Computed values

DFT (r2SCAN) run on antiperovskite Rb3AuO, (310) slab finished: specific surface energy = 0.2 J/m2
r²SCAN+rVV10 run on HfAsTe (Immm) finished: shear modulus G = 69.3 GPa
DFT (r2SCAN) run on Ca6ZrO8 (Fm-3m) finished: computed band gap = 4.6 eV
G₀W₀@r²SCAN run on CaTiGeO5 (C2/c) finished: computed difference between the direct and fundamental G0W0 band gaps without excitonic effects = 0.05 eV
hybrid DFT (HSE06) run on antiperovskite Li3OCl finished: computed E_g (direct) = 6.43 eV
DFT-PBEsol run on Y2Mg2Ti (I4/mmm) finished: enthalpy of formation = 0.0 eV/atom
r²SCAN+rVV10 run on CuMnGaSe3 (I-42d) finished: shear modulus G = 23 GPa, Young's modulus = 63 GPa
DFT (r2SCAN) run on MnGa4 (Im-3m) finished: density = 6.42 g/cm^3, E_hull (compound itself excluded from the hull) = -36 meV/atom, crystal binding energy relative to isolated atoms = 3.06 eV/atom, DOS(E_F) = 0.22 per eV per atom
an optimally tuned hybrid with spin-orbit coupling run on CsMgI3 (P6_3/mmc) finished: computed band gap = 5.5 eV; vs measured: band gap 4.8 eV (CsNiCl3 type, approximate value)
the RPA on formation and cohesion (on r²SCAN's orbitals) run on BaCaMgAs2 (Cmc2_1) finished: RPA cohesive energy = 3.33 eV/atom, RPA formation energy = -1.26 eV/atom
DFT (r2SCAN) run on CeHf3O8 (P-1) finished: total magnetic moment per atom = 0.0 μ_B/atom
DFT (r2SCAN) run on LiCdPS4 (I-4), (101) slab finished: specific surface energy = 0.3 J/m2